Relaxed structures from a DFT study of Pd on Al's site in GaAl7N8 (Cm)

They can include metastable forms and reference structures, such as a clean host or a free molecule. Learned potentials proposed many of the starting structures, and made any amorphous part.

A periodic cell (Al55Ga8N64Pd, charge +1, atomic moments summing to 1.6 μB), relaxed in r2SCAN:
128
Lattice="-10.0192 -6.2314 0.0014 10.0192 -6.2314 -0.0014 -0.0004 -6.2314 10.7936" pbc="T T T"
N -1.902 -9.351 0.006
Al 0 -9.344 0.001
Ga -0.002 -6.231 0
N 3.105 -6.231 0.003
Al 5.012 -6.231 0.003
N -1.902 -3.113 0.006
Al 0 -3.118 0.001
Al -2.502 -10.905 0.906
N 0.615 -10.875 0.922
Al 2.497 -10.898 0.85
Al -7.522 -7.797 0.852
N -4.386 -7.758 0.91
Al -2.495 -7.793 0.899
N 0.608 -7.822 0.929
Al 2.504 -7.781 0.907
N 5.626 -7.756 0.927
Al 7.517 -7.789 0.904
N -4.386 -4.704 0.91
Al -2.495 -4.67 0.899
Al 2.504 -4.681 0.907
N 5.626 -4.706 0.926
N 0.608 -4.639 0.929
N 0.615 -1.587 0.922
N 3.156 -10.753 2.606
N -6.864 -7.942 2.608
N -1.885 -10.909 2.708
Al 0.004 -10.866 2.686
Al -4.965 -7.819 2.682
N -1.915 -7.791 2.705
Al -0.01 -7.784 2.703
N 3.11 -7.765 2.701
Al 5.007 -7.778 2.7
N 8.134 -7.786 2.706
N -1.915 -4.672 2.705
Al -0.01 -4.68 2.703
N 3.11 -4.699 2.701
Al 5.008 -4.685 2.7
Al -4.964 -4.644 2.682
Al 0.004 -1.598 2.686
Al -2.494 -12.463 3.604
N 0.546 -12.463 3.623
Pd 2.565 -12.463 3.617
Al -7.512 -9.402 3.61
N -4.408 -9.361 3.602
Al -2.506 -9.353 3.603
N 0.62 -9.339 3.57
Al 2.507 -9.293 3.609
N 5.611 -9.333 3.601
Al 7.513 -9.342 3.602
N -4.439 -6.232 3.563
Al -2.502 -6.232 3.602
N 0.579 -6.231 3.602
Al 2.486 -6.231 3.599
N 5.638 -6.231 3.564
N 0.62 -3.125 3.57
N -1.9 -12.463 5.403
Ga 5.039 -12.462 5.432
N -6.916 -9.353 5.401
Al -5.005 -9.356 5.401
Ga 10.004 -9.353 5.405
N -1.961 -9.348 5.401
Ga -0.015 -9.341 5.407
N 3.103 -9.342 5.4
Al 5.014 -9.338 5.4
N 8.059 -9.346 5.4
N -1.921 -6.231 5.4
Al -0.007 -6.231 5.402
N 3.048 -6.232 5.396
Ga 5.002 -6.231 5.398
Al -0.008 -12.463 5.461
N 3.069 -12.463 5.578
Al 2.486 -14.077 6.348
Al -2.507 -14.021 6.312
N 0.608 -13.997 6.334
Al -7.519 -10.912 6.308
N -4.397 -10.876 6.322
Al -2.507 -10.905 6.312
N 0.608 -10.928 6.334
N 5.62 -10.863 6.324
Al 7.517 -10.904 6.31
Al 2.486 -10.849 6.348
N -4.399 -7.83 6.325
Al -2.503 -7.79 6.312
N 0.606 -7.755 6.324
Al 2.5 -7.783 6.307
N 5.622 -7.818 6.321
N 0.606 -4.707 6.324
Al -5.009 -14.021 8.1
N -1.902 -14.018 8.103
Al -0.008 -14.022 8.116
N 3.112 -14.033 8.115
Al 5.011 -14.025 8.107
N -6.91 -10.902 8.096
Al -5.009 -10.904 8.1
N -1.902 -10.909 8.103
Al -0.007 -10.904 8.115
N 3.112 -10.893 8.115
Al 5.011 -10.9 8.108
N 8.118 -10.909 8.1
Al 10.016 -10.908 8.102
N -1.902 -7.785 8.101
Al -0.004 -7.786 8.103
N 3.109 -7.792 8.095
Al -2.491 -15.58 8.998
N 0.588 -15.581 8.999
Al 2.49 -15.585 8.988
Al -7.5 -12.463 8.985
N -4.42 -12.463 8.993
Al -2.517 -12.463 8.992
N 0.625 -12.463 8.959
Al 2.521 -12.463 8.999
N 5.598 -12.463 8.994
Al 7.501 -12.463 8.99
N -4.384 -9.349 8.957
Al -2.491 -9.346 8.997
N 0.588 -9.344 8.998
Al 2.49 -9.341 8.989
N 5.635 -9.345 8.956
N 0.624 -6.231 8.96
N 3.054 -15.565 10.777
Ga 5.009 -15.571 10.787
N -6.911 -12.463 10.79
Al -5 -12.463 10.789
N -1.955 -12.463 10.791
N 8.059 -12.463 10.791
Ga 10.005 -12.462 10.787
N 3.054 -9.36 10.778
Ga 5.008 -9.354 10.787

A periodic cell (Al55Ga8N64Pd, charge +3), relaxed in r2SCAN:
128
Lattice="-10.0192 -6.2314 0.0014 10.0192 -6.2314 -0.0014 -0.0004 -6.2314 10.7936" pbc="T T T"
N -1.901 -9.352 0.003
N 3.062 -9.34 0.004
N 3.107 -6.231 0.003
Al 5.016 -6.231 -0.001
N -1.901 -3.111 0.003
N 3.061 -3.121 0.004
Al 2.477 -10.914 0.813
Al -7.541 -7.78 0.816
Al -2.507 -10.905 0.897
N 0.614 -10.874 0.916
N -4.39 -7.756 0.913
Al -2.485 -7.795 0.895
N 0.608 -7.822 0.924
Al 2.497 -7.777 0.903
N 5.623 -7.757 0.925
Al 7.512 -7.789 0.895
N -4.39 -4.706 0.911
Al -2.485 -4.668 0.895
Al 2.497 -4.684 0.903
N 5.623 -4.705 0.925
N 0.608 -4.64 0.925
N 0.614 -1.587 0.916
N -1.89 -10.912 2.704
N 3.154 -10.857 2.658
Al -0.015 -10.842 2.664
N -6.865 -7.835 2.662
Al -4.897 -7.8 2.694
N -1.909 -7.798 2.701
Al -0.005 -7.777 2.696
N 3.113 -7.787 2.696
Al 5.014 -7.78 2.697
N 8.13 -7.783 2.702
Al -4.897 -4.662 2.693
N -1.909 -4.665 2.701
Al -0.005 -4.685 2.696
N 3.113 -4.674 2.696
Al 5.014 -4.683 2.697
Al -0.015 -1.62 2.664
Al -2.5 -12.463 3.6
N 0.569 -12.463 3.605
Pd 2.563 -12.461 3.604
Al -7.529 -9.42 3.637
N -4.415 -9.355 3.602
Al -2.502 -9.353 3.6
N 0.621 -9.342 3.563
Al 2.489 -9.272 3.635
N 5.604 -9.339 3.6
Al 7.517 -9.342 3.599
N -4.388 -6.231 3.57
Al -2.454 -6.231 3.6
N 0.589 -6.231 3.6
Al 2.492 -6.231 3.592
N 5.633 -6.231 3.561
N 0.621 -3.121 3.563
N -1.896 -12.463 5.394
N -6.912 -9.353 5.4
Al -5 -9.358 5.404
N -1.962 -9.35 5.396
Ga 10.001 -9.357 5.403
Ga -0.018 -9.337 5.404
N 3.107 -9.343 5.398
Al 5.019 -9.336 5.403
N 8.057 -9.344 5.395
Ga -4.9 -6.232 5.427
N -1.912 -6.232 5.403
Al 0.001 -6.231 5.402
N 3.048 -6.232 5.388
Ga 5.003 -6.231 5.396
Al -0.018 -12.463 5.48
N 3.098 -12.465 5.47
Al 2.476 -14.104 6.348
Al -2.508 -14.021 6.311
N 0.613 -13.996 6.325
Al -7.515 -10.919 6.312
N -4.396 -10.876 6.32
Al -2.507 -10.904 6.311
N 0.614 -10.929 6.325
N 5.628 -10.86 6.325
Al 7.536 -10.903 6.312
Al 2.477 -10.824 6.349
N -4.39 -7.834 6.326
Al -2.483 -7.791 6.314
N 0.613 -7.757 6.319
Al 2.505 -7.776 6.311
N 5.623 -7.818 6.319
N 0.613 -4.705 6.319
Al -5.006 -14.02 8.1
N -1.898 -14.017 8.096
Al -0.007 -14.021 8.116
N 3.119 -14.019 8.101
N -6.908 -10.897 8.098
Al -5.005 -10.906 8.1
N -1.898 -10.909 8.096
Al -0.006 -10.904 8.116
N 3.118 -10.907 8.101
Al 5.023 -10.902 8.11
N 8.121 -10.908 8.1
Al -4.995 -7.791 8.111
N -1.898 -7.786 8.102
Al -0.001 -7.786 8.099
N 3.111 -7.798 8.096
Al -0.001 -4.677 8.099
Al -2.486 -15.578 8.993
N 0.596 -15.581 8.993
Al 2.491 -15.586 8.987
Al -7.496 -12.463 8.972
N -4.416 -12.463 8.992
Al -2.513 -12.463 8.986
N 0.623 -12.463 8.957
Al 2.512 -12.462 9.003
N 5.602 -12.462 8.993
Al 7.506 -12.463 8.988
N -4.382 -9.349 8.957
Al -2.486 -9.348 8.993
N 0.596 -9.344 8.994
Al 2.492 -9.341 8.988
N 5.636 -9.345 8.956
N 0.629 -6.231 8.957
Al -0.002 -15.568 10.784
N -6.908 -12.463 10.784
Al -4.995 -12.463 10.781
N -1.96 -12.463 10.789
Ga -0.004 -12.462 10.791
N 8.059 -12.463 10.791
Ga 9.997 -12.463 10.775
Al -0.002 -9.357 10.785
Ga 5.019 -9.354 10.785
Ga -5 -9.339 10.786

A periodic cell (Al55Ga8N64Pd, charge -3), relaxed in r2SCAN:
128
Lattice="-10.0192 -6.2314 0.0014 10.0192 -6.2314 -0.0014 -0.0004 -6.2314 10.7936" pbc="T T T"
Ga 4.983 -9.367 0.019
Ga -5.042 -9.324 0.02
Al 0.013 -9.346 0
Al -4.997 -6.232 0.016
Ga 0.031 -6.232 0.005
N 3.103 -6.231 0.004
Al 5.005 -6.231 0.004
Ga 10.007 -6.233 0.015
Al -2.519 -10.885 0.902
N 0.598 -10.863 0.903
Al -2.47 -7.789 0.907
N 0.633 -7.824 0.928
Al 2.541 -7.803 0.926
N 5.614 -7.762 0.916
Al 7.51 -7.807 0.908
N -4.338 -7.748 0.908
N -4.348 -4.714 0.914
Al -2.477 -4.675 0.909
Al 2.54 -4.657 0.928
N 5.608 -4.698 0.914
N 0.633 -4.642 0.926
N 0.589 -1.606 0.89
Al 2.503 -10.941 0.962
Al -7.526 -7.749 0.963
N -1.929 -10.818 2.65
N 3.239 -10.686 2.585
N -6.74 -8.043 2.558
Al -4.967 -10.909 2.728
Al 0.007 -10.888 2.699
N 8.11 -7.867 2.656
Al -9.967 -7.778 2.713
Al -4.974 -7.794 2.703
N -1.869 -7.778 2.704
Al 0.027 -7.788 2.709
N 3.141 -7.753 2.72
Al 5.056 -7.782 2.725
Al -5 -4.672 2.706
N -1.872 -4.685 2.703
Al 0.022 -4.679 2.706
N 3.139 -4.706 2.722
Pd 2.124 -12.582 3.414
Al -2.234 -12.46 3.601
N -0.052 -12.434 3.645
Al 2.551 -9.368 3.591
Al 7.526 -9.354 3.592
Al -7.48 -9.313 3.597
N -4.37 -9.348 3.629
Al -2.497 -9.336 3.597
N 0.64 -9.327 3.564
N 5.645 -9.347 3.622
N -4.344 -6.23 3.565
Al -2.471 -6.23 3.603
N 0.612 -6.234 3.607
Al 2.526 -6.229 3.603
N 5.736 -6.23 3.562
N 0.63 -3.148 3.565
Ga -4.957 -12.462 5.375
Al -0.026 -12.46 5.445
Ga 4.98 -12.462 5.384
N -6.901 -9.354 5.416
Ga 0.017 -9.359 5.391
Al 5.021 -9.358 5.399
Ga -10.005 -9.336 5.391
Al -5 -9.334 5.401
N -1.935 -9.348 5.406
N 3.117 -9.339 5.413
N 8.08 -9.346 5.405
N -1.875 -6.231 5.408
Al 0.028 -6.231 5.403
N 3.081 -6.231 5.407
N -1.96 -12.463 5.509
N 3.139 -12.457 5.607
Al -2.518 -14.026 6.325
N 0.607 -13.995 6.344
Al 2.51 -14.001 6.278
Al -7.489 -10.9 6.304
N -4.404 -10.86 6.339
Al -2.517 -10.899 6.325
N 0.614 -10.929 6.344
Al 2.516 -10.919 6.29
N 5.657 -10.864 6.329
Al 7.529 -10.906 6.303
N -4.362 -7.828 6.33
Al -2.49 -7.787 6.305
N 0.629 -7.756 6.327
Al 2.53 -7.792 6.302
N 5.613 -7.832 6.337
N 0.63 -4.706 6.327
Al -5.012 -14.025 8.109
N -1.899 -14.025 8.119
Al 0.003 -14.024 8.106
N 3.105 -14.047 8.117
Al -10.01 -10.908 8.102
N -6.909 -10.908 8.105
Al -5.012 -10.901 8.109
N -1.898 -10.901 8.118
Al 0.004 -10.903 8.105
N 3.108 -10.878 8.121
Al 4.999 -10.901 8.088
N 8.128 -10.912 8.103
Al -5.022 -7.792 8.088
N -1.891 -7.783 8.105
Al 0.009 -7.786 8.101
N 3.109 -7.786 8.102
Al -2.495 -15.581 9.002
N 0.59 -15.582 8.993
Al 2.496 -15.582 8.995
Al -7.496 -12.463 9.008
N -4.409 -12.462 8.997
Al -2.507 -12.463 8.998
N 0.63 -12.464 8.957
Al 2.535 -12.463 8.982
N 5.595 -12.463 8.991
Al 7.498 -12.463 8.992
N -4.388 -9.344 8.966
Al -2.496 -9.345 9.002
N 0.588 -9.346 8.991
Al 2.494 -9.342 8.996
N 5.633 -9.349 8.965
N 0.624 -6.231 8.961
N -1.892 -15.572 10.784
N 3.038 -15.589 10.774
N -6.895 -12.462 10.781
N -1.921 -12.462 10.79
N 8.044 -12.461 10.79
N -1.899 -9.356 10.785
Al 0.007 -9.353 10.792
N 3.034 -9.336 10.772

A periodic cell (Al55Ga8N64Pd, charge -2, atomic moments summing to 0.8 μB), relaxed in r2SCAN:
128
Lattice="-10.0192 -6.2314 0.0014 10.0192 -6.2314 -0.0014 -0.0004 -6.2314 10.7936" pbc="T T T"
Ga -5.029 -9.329 0.011
Al 0.008 -9.345 0.001
Al -4.994 -6.231 0.01
Ga 0.023 -6.231 0.004
N 3.104 -6.232 0.007
Ga 10.007 -6.231 0.006
Ga -5.029 -3.133 0.011
Al 0.008 -3.118 0.001
Al -2.52 -10.891 0.897
N 0.597 -10.866 0.91
Al 2.501 -10.934 0.934
Al -7.518 -7.761 0.935
N -4.348 -7.75 0.911
Al -2.473 -7.79 0.906
N 0.633 -7.823 0.925
Al 2.535 -7.8 0.92
N 5.61 -7.761 0.913
Al 7.5 -7.803 0.896
N -4.349 -4.712 0.912
Al -2.473 -4.673 0.907
Al 2.535 -4.664 0.92
N 5.61 -4.702 0.913
N 0.633 -4.639 0.926
N 0.597 -1.596 0.909
N 3.238 -10.728 2.587
N -6.774 -7.975 2.584
Al -4.973 -10.908 2.717
Al -0.032 -10.892 2.69
N -1.942 -10.845 2.666
Al -4.973 -7.785 2.701
N -1.872 -7.785 2.704
Al 0.025 -7.792 2.706
N 3.136 -7.766 2.715
Al 5.045 -7.787 2.715
N 8.079 -7.848 2.666
Al 9.99 -7.798 2.688
Al -4.976 -4.68 2.702
N -1.872 -4.677 2.704
Al 0.026 -4.668 2.706
N 3.137 -4.7 2.715
Pd 2.235 -12.471 3.411
Al -2.341 -12.462 3.604
N 0.071 -12.459 3.632
Al 2.549 -9.36 3.591
Al 7.511 -9.36 3.598
Al -7.468 -9.337 3.592
N -4.389 -9.347 3.619
Al -2.508 -9.334 3.599
N 0.64 -9.348 3.558
N 5.629 -9.349 3.616
N -4.342 -6.232 3.57
Al -2.465 -6.231 3.604
N 0.609 -6.231 3.601
Al 2.517 -6.232 3.601
N 5.699 -6.232 3.56
N 0.642 -3.113 3.558
Ga 0.01 -15.565 5.39
Ga -4.977 -12.463 5.383
Al -0.046 -12.462 5.444
Ga 4.981 -12.463 5.393
Ga 0.01 -9.359 5.391
Al 5.018 -9.361 5.402
N -6.906 -9.349 5.41
Al -5.001 -9.333 5.403
N -1.943 -9.35 5.402
N 3.113 -9.346 5.408
N 8.076 -9.344 5.401
N -1.876 -6.231 5.408
Al 0.026 -6.231 5.401
N 3.074 -6.232 5.401
N -1.963 -12.463 5.481
N 3.13 -12.463 5.618
Al -2.521 -14.028 6.323
N 0.609 -13.99 6.338
Al 2.514 -14.009 6.31
Al -7.497 -10.901 6.301
N -4.409 -10.863 6.333
Al -2.521 -10.898 6.323
N 0.609 -10.934 6.338
Al 2.513 -10.917 6.31
N 5.652 -10.866 6.33
Al 7.528 -10.906 6.303
N -4.367 -7.828 6.332
Al -2.491 -7.787 6.304
N 0.624 -7.76 6.322
Al 2.522 -7.794 6.3
N 5.61 -7.831 6.331
N 0.624 -4.702 6.322
N 3.107 -14.05 8.128
Al -5.01 -14.025 8.106
N -1.9 -14.023 8.113
Al 0.001 -14.02 8.105
Al -10.012 -10.907 8.1
N -6.908 -10.907 8.099
Al -5.01 -10.901 8.107
N -1.899 -10.903 8.113
Al 0.001 -10.905 8.105
N 3.107 -10.877 8.128
Al 5.001 -10.902 8.092
N 8.127 -10.909 8.102
Al -5.018 -7.792 8.093
N -1.892 -7.785 8.103
Al 0.007 -7.787 8.099
N 3.111 -7.788 8.097
Al -2.494 -15.579 8.999
N 0.587 -15.58 8.995
Al 2.493 -15.588 8.997
Al -7.497 -12.463 8.998
N -4.411 -12.463 8.994
Al -2.508 -12.463 8.996
N 0.634 -12.463 8.958
Al 2.536 -12.463 8.989
N 5.6 -12.463 8.99
Al 7.502 -12.463 8.988
N -4.386 -9.345 8.964
Al -2.494 -9.347 8.999
N 0.587 -9.345 8.995
Al 2.493 -9.338 8.997
N 5.633 -9.35 8.963
N 0.624 -6.231 8.959
N -1.896 -15.576 10.787
N 3.042 -15.589 10.78
N -6.897 -12.463 10.778
N -1.928 -12.463 10.789
Al 5.005 -12.463 10.791
N 8.047 -12.463 10.789
N -1.897 -9.35 10.787
N 3.041 -9.338 10.779

A periodic cell (Al55Ga8N64Pd, atomic moments summing to 2.4 μB), relaxed in r2SCAN:
128
Lattice="-10.0192 -6.2314 0.0014 10.0192 -6.2314 -0.0014 -0.0004 -6.2314 10.7936" pbc="T T T"
N -1.899 -9.349 0.001
Al 0.004 -9.347 0
N -6.908 -6.232 0.001
Al -4.997 -6.231 0.003
N 3.103 -6.231 -0.001
Al 5.007 -6.231 -0.001
N 8.053 -6.232 -0.001
Ga 10.006 -6.231 0
N -1.899 -3.115 0.001
Al 0.004 -3.115 -0.001
Al -2.514 -10.899 0.903
N 0.61 -10.873 0.923
Al 2.5 -10.899 0.876
Al -7.519 -7.796 0.878
N -4.374 -7.755 0.914
Al -2.488 -7.792 0.901
N 0.615 -7.823 0.924
Al 2.512 -7.785 0.906
N 5.614 -7.758 0.919
Al 7.505 -7.796 0.901
N -4.374 -4.707 0.914
Al -2.488 -4.671 0.901
Al 2.512 -4.677 0.906
N 5.614 -4.704 0.919
N 0.615 -4.639 0.924
N 0.61 -1.589 0.922
N 3.181 -10.75 2.607
N -6.839 -7.945 2.609
Al -5.005 -10.909 2.704
N -1.92 -10.889 2.692
Al -0.028 -10.883 2.69
Al -4.971 -7.803 2.693
N -1.898 -7.792 2.702
Al 0.002 -7.789 2.701
N 3.113 -7.766 2.701
Al 5.014 -7.785 2.703
N 8.099 -7.807 2.691
Al -4.971 -4.659 2.693
N -1.898 -4.672 2.702
Al 0.002 -4.674 2.701
N 3.113 -4.697 2.701
Al -0.028 -1.58 2.69
Al -2.474 -12.463 3.598
N 0.38 -12.463 3.604
Pd 2.484 -12.463 3.585
Al -7.502 -9.382 3.601
N -4.405 -9.354 3.606
Al -2.512 -9.347 3.599
N 0.623 -9.345 3.561
Al 2.517 -9.313 3.599
N 5.614 -9.34 3.605
Al 7.507 -9.348 3.598
N -4.389 -6.231 3.563
Al -2.485 -6.232 3.599
N 0.589 -6.231 3.599
Al 2.496 -6.231 3.595
N 5.643 -6.231 3.561
N 0.623 -3.118 3.561
Ga -0.003 -15.575 5.397
N -1.931 -12.463 5.419
Al -0.031 -12.463 5.428
N -6.915 -9.35 5.401
N -1.952 -9.35 5.398
Al -5.004 -9.346 5.4
Ga -0.003 -9.349 5.397
N 3.104 -9.344 5.4
Al 5.015 -9.347 5.399
N 8.067 -9.344 5.397
Ga -4.976 -6.231 5.417
N -1.902 -6.231 5.401
Al 0.006 -6.231 5.4
N 3.051 -6.231 5.396
Ga 5.009 -6.231 5.392
N 3.121 -12.463 5.573
Al -2.514 -14.021 6.311
N 0.611 -13.988 6.324
Al 2.5 -14.047 6.328
Al -7.511 -10.906 6.306
N -4.404 -10.871 6.324
Al -2.514 -10.905 6.311
N 0.611 -10.937 6.324
Al 2.5 -10.878 6.328
N 5.641 -10.861 6.326
Al 7.528 -10.904 6.307
N -4.378 -7.832 6.327
Al -2.491 -7.791 6.308
N 0.614 -7.756 6.322
Al 2.508 -7.789 6.304
N 5.616 -7.822 6.322
N 0.614 -4.705 6.322
Al -5.009 -14.022 8.101
N -1.9 -14.019 8.101
Al -0.001 -14.02 8.102
N 3.114 -14.035 8.112
Al -10.016 -10.908 8.102
N -6.91 -10.904 8.099
Al -5.009 -10.904 8.101
N -1.899 -10.908 8.101
Al -0.001 -10.906 8.102
N 3.114 -10.891 8.112
Al 5.013 -10.9 8.099
N 8.125 -10.91 8.1
Al -5.005 -7.794 8.101
N -1.894 -7.785 8.102
Al 0.003 -7.786 8.101
N 3.109 -7.791 8.097
Al -2.488 -15.58 8.995
N 0.59 -15.579 8.994
Al 2.493 -15.582 8.987
Al -7.497 -12.463 8.995
N -4.417 -12.463 8.994
Al -2.513 -12.463 8.991
N 0.628 -12.463 8.954
Al 2.526 -12.463 8.992
N 5.6 -12.463 8.992
Al 7.504 -12.463 8.989
N -4.382 -9.35 8.958
Al -2.488 -9.346 8.995
N 0.59 -9.347 8.994
Al 2.494 -9.344 8.987
N 5.637 -9.344 8.956
N 0.626 -6.231 8.962
N 3.051 -15.571 10.775
N -1.945 -12.463 10.789
Ga 0.006 -12.462 10.79
Ga -5.015 -9.351 10.791
N 3.05 -9.355 10.775
Ga 5.004 -9.343 10.79

A periodic cell (Al55Ga8N64Pd, charge +2, atomic moments summing to 0.8 μB), relaxed in r2SCAN with forces of up to 0.18 eV/Å left:
128
Lattice="-10.0192 -6.2314 0.0014 10.0192 -6.2314 -0.0014 -0.0004 -6.2314 10.7936" pbc="T T T"
N -1.9 -9.352 0.004
N 3.059 -9.343 0.005
N -6.911 -6.237 0.007
N 3.107 -6.238 0
Al 5.015 -6.232 0.001
N -1.907 -3.115 0.005
Al 2.483 -10.912 0.845
Al -7.535 -7.812 0.827
Al -2.503 -10.906 0.901
N 0.615 -10.875 0.921
N -4.39 -7.762 0.909
Al -2.494 -7.796 0.894
N 0.608 -7.823 0.927
Al 2.5 -7.78 0.909
N 5.626 -7.757 0.929
Al 7.517 -7.79 0.9
N -4.402 -4.705 0.921
Al -2.499 -4.671 0.898
Al 2.502 -4.691 0.901
N 5.626 -4.707 0.925
N 0.608 -4.642 0.925
N 0.612 -1.594 0.911
N -6.87 -7.953 2.609
N -1.885 -10.912 2.706
Al -0.003 -10.854 2.678
N 3.138 -10.798 2.687
Al -4.944 -7.833 2.679
N -1.918 -7.797 2.701
Al -0.014 -7.781 2.699
N 3.111 -7.781 2.701
Al 5.011 -7.78 2.701
N 8.136 -7.785 2.704
N -1.922 -4.672 2.704
Al -0.014 -4.687 2.696
N 3.112 -4.706 2.694
Al 5.01 -4.691 2.696
Al -4.934 -4.648 2.7
Al 0 -1.614 2.669
Al -2.498 -12.464 3.6
N 0.581 -12.468 3.597
Pd 2.6 -12.492 3.583
Al -7.525 -9.435 3.612
N -4.411 -9.367 3.601
Al -2.507 -9.356 3.601
N 0.614 -9.337 3.571
Al 2.488 -9.271 3.641
N 5.609 -9.335 3.605
Al 7.516 -9.34 3.602
N -4.438 -6.243 3.559
Al -2.486 -6.237 3.597
N 0.58 -6.234 3.6
Al 2.485 -6.237 3.597
N 5.636 -6.235 3.564
N 0.617 -3.131 3.563
N -1.892 -12.459 5.393
Al -5.001 -9.356 5.399
Ga 10.004 -9.352 5.402
N -6.915 -9.346 5.391
N -1.966 -9.346 5.399
Ga -0.024 -9.332 5.41
N 3.106 -9.323 5.409
Al 5.019 -9.328 5.405
N 8.061 -9.34 5.398
Ga -4.936 -6.222 5.431
N -1.924 -6.229 5.398
Al -0.007 -6.228 5.401
N 3.048 -6.224 5.392
Ga 5.002 -6.227 5.397
Al -0.006 -12.455 5.458
N 3.086 -12.418 5.498
Al 2.484 -14.078 6.334
Al -2.504 -14.015 6.311
N 0.616 -13.989 6.323
Al -7.518 -10.909 6.312
N -4.398 -10.873 6.321
Al -2.508 -10.903 6.311
N 0.61 -10.923 6.326
N 5.628 -10.856 6.324
Al 7.528 -10.898 6.312
Al 2.48 -10.82 6.344
N -4.401 -7.827 6.323
Al -2.498 -7.788 6.314
Al 2.5 -7.766 6.317
N 5.626 -7.81 6.321
N 0.607 -7.75 6.323
N 0.609 -4.702 6.321
Al 0.001 -17.138 8.102
Al -5.004 -14.018 8.101
N -1.897 -14.014 8.099
Al -0.004 -14.018 8.111
N 3.117 -14.018 8.098
Al 5.021 -14.02 8.109
N -6.907 -10.897 8.099
Al -5.005 -10.903 8.101
N -1.902 -10.908 8.099
Al -0.01 -10.902 8.112
N 3.117 -10.899 8.101
Al 5.02 -10.898 8.108
N 8.123 -10.907 8.1
N -1.902 -7.784 8.101
Al -0.003 -7.783 8.103
N 3.113 -7.79 8.1
Al -2.486 -15.577 8.994
N 0.597 -15.577 8.996
Al 2.493 -15.584 8.988
Al -7.497 -12.461 8.985
N -4.42 -12.46 8.995
Al -2.516 -12.462 8.989
N 0.626 -12.46 8.955
Al 2.518 -12.458 8.999
N 5.601 -12.46 8.994
Al 7.505 -12.46 8.989
N -4.387 -9.346 8.959
Al -2.49 -9.346 8.995
N 0.592 -9.344 8.993
Al 2.492 -9.342 8.984
N 5.639 -9.343 8.954
N 0.628 -6.229 8.961
Al -0.001 -15.572 10.789
Ga 5.016 -15.569 10.789
Al -4.999 -12.466 10.788
N -1.96 -12.463 10.791
Ga -0.006 -12.464 10.789
N 8.06 -12.464 10.791
Ga 10 -12.465 10.781
Al -0.007 -9.358 10.785
N 3.059 -9.371 10.775
Ga 5.014 -9.359 10.781

A periodic cell (Al55Ga8N64Pd, charge -2, atomic moments summing to 0.9 μB), relaxed in r2SCAN:
128
Lattice="-10.0192 -6.2314 0.0014 10.0192 -6.2314 -0.0014 -0.0004 -6.2314 10.7936" pbc="T T T"
Al 0.012 -9.356 0.004
Ga 4.986 -9.359 0.003
Al -5.001 -6.232 0.002
N 3.098 -6.234 -0.001
Ga 10.008 -6.232 0.01
Al 0.003 -3.114 0.004
Al -2.517 -10.897 0.906
N 0.611 -10.876 0.92
Al 2.517 -10.911 0.925
Al -7.511 -7.798 0.876
N -4.346 -7.753 0.889
Al -2.476 -7.793 0.896
N 0.621 -7.825 0.922
Al 2.524 -7.799 0.915
N 5.609 -7.759 0.915
Al 7.502 -7.798 0.904
N -4.365 -4.711 0.904
Al -2.49 -4.674 0.903
Al 2.522 -4.667 0.916
N 5.608 -4.701 0.916
N 0.619 -4.64 0.923
N 0.605 -1.592 0.917
N -6.761 -8.087 2.482
N 3.205 -10.703 2.577
Al -0.002 -14.021 2.712
Al -5.011 -10.904 2.711
N -1.919 -10.875 2.681
Al -0.002 -10.897 2.705
Al 4.998 -10.899 2.689
Al -4.979 -7.81 2.672
N -1.889 -7.791 2.697
Al 0.01 -7.794 2.703
N 3.114 -7.756 2.712
Al 5.014 -7.792 2.708
N 8.095 -7.822 2.68
N -1.894 -4.68 2.698
Al 0.005 -4.679 2.702
N 3.11 -4.712 2.713
Pd 2.421 -12.72 3.645
Al -2.426 -12.463 3.6
N 0.264 -12.452 3.625
N -4.388 -9.358 3.612
Al 2.537 -9.363 3.58
Al 7.507 -9.353 3.592
Al -7.499 -9.323 3.59
Al -2.507 -9.347 3.595
N 0.626 -9.339 3.561
N 5.623 -9.343 3.609
N -4.378 -6.237 3.555
Al -2.491 -6.235 3.595
N 0.589 -6.236 3.6
Al 2.497 -6.231 3.597
N 5.663 -6.232 3.555
N 0.611 -3.134 3.556
Ga 0.001 -15.57 5.389
N -1.945 -12.462 5.444
Al -0.021 -12.46 5.42
Ga 4.987 -12.456 5.394
N -6.902 -9.363 5.406
Ga 0 -9.352 5.389
Al 5.011 -9.353 5.394
Al -5.003 -9.339 5.395
N -1.952 -9.35 5.4
N 3.106 -9.329 5.403
N 8.067 -9.345 5.398
N -1.896 -6.231 5.4
Al 0.007 -6.23 5.397
N 3.059 -6.23 5.398
Ga 5.021 -6.231 5.382
N 3.118 -12.43 5.665
Al -2.516 -14.021 6.311
N 0.593 -13.993 6.339
Al 2.493 -14.019 6.279
Al -7.508 -10.902 6.298
N -4.406 -10.869 6.326
Al -2.517 -10.904 6.312
N 0.599 -10.926 6.337
Al 2.496 -10.876 6.317
N 5.644 -10.861 6.325
Al 7.52 -10.905 6.299
N -4.38 -7.825 6.324
Al -2.502 -7.788 6.299
N 0.613 -7.754 6.322
Al 2.51 -7.785 6.298
N 5.613 -7.825 6.323
N 0.613 -4.706 6.322
N -1.905 -14.02 8.106
Al -0.004 -14.022 8.106
N 3.1 -14.045 8.107
Al 4.993 -14.025 8.087
N -6.911 -10.906 8.092
Al -5.013 -10.9 8.099
N -1.906 -10.906 8.107
Al -0.007 -10.903 8.104
N 3.105 -10.875 8.119
Al 4.998 -10.899 8.088
N 8.12 -10.91 8.098
N -1.903 -7.785 8.098
Al -0.004 -7.785 8.097
N 3.106 -7.786 8.092
Al 5.006 -7.793 8.097
Al 0 -4.677 8.098
Al -2.493 -15.58 8.997
N 0.584 -15.584 8.994
Al 2.49 -15.582 8.98
Al -7.502 -12.459 8.991
N -4.418 -12.463 8.987
Al -2.516 -12.463 8.992
N 0.627 -12.462 8.953
Al 2.53 -12.462 8.978
N 5.592 -12.462 8.988
Al 7.496 -12.463 8.986
N -4.388 -9.345 8.957
Al -2.497 -9.346 8.997
N 0.578 -9.341 8.993
Al 2.484 -9.342 8.977
N 5.635 -9.348 8.953
N 0.618 -6.232 8.96
N 3.04 -9.365 10.739
N -1.895 -15.585 10.789
N 3.039 -15.576 10.758
N -6.906 -12.463 10.773
N -1.936 -12.462 10.784
Ga 0.014 -12.463 10.792
Al 4.999 -12.462 10.792
N 8.046 -12.463 10.787
N -1.903 -9.347 10.791
Ga 4.986 -9.335 10.792
